GGA-PBEsol run on Ge1 Ru5 Sc6 (space group #71) (remark: without LO-TO splitting) finished: highest-frequency Γ mode without LO–TO splitting = 306 1/cm
HSE run on Ba2 O6 Pr1 Sb1 (space group #148) finished: net magnetization = 0.20 μB/atom
GGA-PBEsol run on KSr2RuO5 (space group Immm) (remark: not the ground state) finished: polycrystalline longitudinal sound velocity = 5.363 km s⁻¹, speed of sound (shear waves, polycrystal) = 2.864 km s⁻¹, elastic-constant Debye temperature T_D = 387.9 K
r²SCAN+SOC run on Ca4 La1 (112̄0) surface (space group #166), film thickness 3.8 Å finished: N(E) within ~0.2 eV of E_F = 1.719 states/eV per atom
GGA-PBEsol run on Ba6 S5 Te1 (space group #12), neutral V_Ba (site 2 of 2), 36-atom supercell, elemental reference states finished: formation energy = 6.69 eV
LDA run on ordered Hf₀.₅Zr₀.₅Pt (space group #99) finished: cell volume per atom = 18.0 Å3/atom
r²SCAN run on Mo2 N6 Ti1 Zr3 (space group #2), neutral V_N (next to 1 Mo, 2 Ti and 3 Zr), supercell of 36 atoms finished: N(E) within ~0.4 eV of E_F = 0.409 states/eV per atom
GGA-PBEsol run on Ge1 Ni4 Pd4 Sn3 (space group #8) finished: N(E) within ~0.4 eV of E_F = 0.380 states/eV per atom, modulus of rigidity (Hill average) = 44.65 GPa, VRH-averaged elastic modulus E = 122.2 GPa, maximum phonon frequency at Γ (simulation cell) = 248.7 1/cm, ΔE_mix vs. P21/m PdNiSn and P21/m PdNiGe = 25.61 meV per atom, ν_VRH = 0.368
MEAM (force field) run on Ag2 Cu5 (001) surface (space group #139), film thickness 11.9 Å finished: surface energy γ = 0.99 J m-2
PET-MAD-S 1.6 (machine-learned potential) run on As1 Ba2 H2 Mg2 P1 (space group #157) finished: cell volume per atom = 22.0 Å3/atom
GGA-PBEsol run on Cu1 Pt5 (space group #123), neutral V_Cu, supercell of 24 atoms finished: N(E) within ~0.4 eV of E_F = 1.400 states/eV per atom
GGA-PBEsol run on Au2 Ba1 Ca2 (space group #36) finished: cell volume per atom = 30.2 Å3/atom